DFT results

ordered CaSe0.8Te0.2 (Immm, no. 71)
functional: PBEsol
remark: doubtful
CBM effective mass: 0.37 m_0

BaAl2Te4 (Cccm, no. 66)
functional: WC
CBM effective mass: 0.32 m_0

AgCuCdSiSe4 (I-4, no. 82)
functional: SCAN+rVV10
CBM effective mass: 0.09 m_0

KAg2PSe4 (I-42m, no. 121)
functional: r2SCAN
CBM effective mass: 0.19 m_0

PNSe (P3_2, no. 145)
functional: PBEsol
CBM effective mass: 0.97 m_0

YHAt2 (P6_3/mmc, no. 194)
functional: r²SCAN+D3(BJ)
CBM effective mass: 0.63 m_0

Cs2SN2 (R-3m, no. 166)
functional: SCAN
CBM effective mass: 1.07 m_0

KLiPdF6 (P312, no. 149)
functional: mBEEF
remark: doubtful
CBM effective mass: 8.92 m_0

ordered InP0.75As0.25 (P3m1, no. 156)
functional: r²SCAN+SOC
CBM effective mass: 0.06 m_0

titanium orthosilicate (TiSiO4) (I-4, no. 82)
functional: mBEEF
remark: doubtful
CBM effective mass: 3.49 m_0

BaAg2SiS3Se (Cm)
functional: BLYP
CBM effective mass: 0.20 m_0

BaCdH2O2At2 (Cm, no. 8)
functional: LDA
CBM effective mass: 0.26 m_0

RbGeP (R3m, no. 160)
functional: PBEsol
CBM effective mass: 0.33 m_0

ordered K0.2Na0.8F (R-3m, no. 166)
functional: r2SCAN
CBM effective mass: 0.56 m_0

PtBr2ClI (C2/m, no. 12)
functional: r²SCAN+D3(BJ)
CBM effective mass: 0.57 m_0

AgBiOSe (P4/nmm, no. 129)
functional: mBJ
CBM effective mass: 0.26 m_0